Simulation summary

| Crystal | Space group | Functional | Result |
|---|---|---|---|
| Ti12GaSn3 | Pmmm | r2SCAN | mean Bader basin volume (Ti) 14.4 Å³; mean Bader basin volume (Ga) 24.1 Å³; mean Bader basin volume (Sn) 28.4 Å³ |
| YNiGaAl3 | #63 | r2SCAN | bulk modulus 98 GPa |
| CaNi2(PO4)2 | #15 | r²SCAN+U shifted to the HSE06 gap | refractive index at 589 nm (at 43° from a) 1.72; refractive index at 589 nm (at 8° from b) 1.73; refractive index at 589 nm (at 17° from c) 1.73 |
| LiCoGeO4 | #74 | r²SCAN+U | formation energy -1.8 eV/atom |